Compound; System; Functional; Remark; Shortest nonbonded Mg···Cl distance between adsorbate Mg and surface Cl [Å]
MgCp2 adsorbed on Si(100)-(2×1), with one Cl on each dimer atom; adsorbed as the whole molecule, 0.85 per square nanometre; r²SCAN+rVV10; -; 4.02
MgCp2 adsorbed on Si0.5Ge0.5(100)-(2×1), with one Cl on each dimer atom; adsorbed as the whole molecule, 0.82 per square nanometre; r²SCAN+rVV10; "one random arrangement of the alloy; at best metastable, as a reacted form is lower in r2SCAN+rVV10"; 3.94